{"compound": "amorphous In-Ga-Zn oxide (In:Ga:Zn = 5:1:6)", "system": "O atom (bonded to 2 In and 1 Ga; 3.94 Å from the defect) at an O vacancy with one H 3.7 Å away (charge -1; as H on metal; the missing O was bonded to 2 In and 2 Zn; the metals nearest to the vacant site are Zn at 1.8 Å, In at 2.0 Å, Zn at 2.3 Å, In at 2.7 Å and In at 3.4 Å)", "method": "r2SCAN meta-GGA", "remark": "not checked against measurements; a learned potential made the glass; it may ionize in a larger cell; metals trap two of the electrons, and in HSE06 such forms are almost never as stable as charge +1; without the cell's charged background, about 0.2 eV higher per unit of positive charge; with the core hole its sign may differ", "O 1s XPS binding energy shift (initial-state approximation) referenced to the mean of all O sites in the defect-free film [eV]": -0.38, "initial-state contribution to the O 1s binding energy shift, referenced to the same atom with no defect present [eV]": -0.15}
{"compound": "aqueous oxidation of the SiH2-Si back bond at an edge site of an H-capped Si10 cluster modelling silicon (100), by H2O2 with F⁻", "system": "3 further explicit waters, etchant at 1 mol/L, its parts already together, multistep oxidation", "method": "ωB97M-V/SMD//B3LYP-D4", "remark": "this method missed its lab check", "gas-phase electronic contribution to the activation free energy at 25 °C [kJ/mol]": -47.4, "implicit solvation contribution to the free energy barrier at 25 °C [kJ/mol]": 95.8, "ZPE contribution to ΔG‡ at 25 °C [kJ/mol]": -4.9, "finite-temperature enthalpy correction to the Gibbs free energy barrier (without ZPVE) at 25 °C [kJ/mol]": 1.5, "entropy term (-TΔS) of the free energy barrier at 25 °C [kJ/mol]": 52.9}